[rev-vdW-DF2] reaction Mo(CH3NCH2)(N(CH3)2)* → Mo(N(CH3)2)* + CH3NCH2* on Mo(111) (remark: this method missed its lab check): forward activation barrier from the adsorbed reactant = 0.63 eV